Simulation summary

An O atom (bonded to C and Ti) of intact adsorbed Ti(OMe)4 on amorphous HfO₂ with a surface OH density of 6.7 nm⁻² (coverage 0.84 per nm²) was studied in r²SCAN+rVV10 (remark: one small patch, and a learned potential made the glass; a bond of the surface opens), where its oxygen–carbon bond length equals 1.40 angstrom, its oxygen–titanium bond length equals 1.80 angstrom and its Δz above the uppermost heavy atom of the adsorbate-free surface equals 0.9 angstrom.
An O atom (in CH3O2; bonded to C, and to Si of the surface) of reacted HCOOH (turned into CH3O2 (with H from the slab, on Si)) on H–Si(110) (one Si–H bond per top-layer atom) (coverage 0.80 per nm²) was studied in r²SCAN+rVV10 (remark: other products may be lower), where its oxygen–carbon bond length equals 1.41 angstrom, its oxygen–silicon bond distance to the surface equals 1.67 angstrom and its Δz above the uppermost heavy atom of the adsorbate-free surface equals 1.2 angstrom.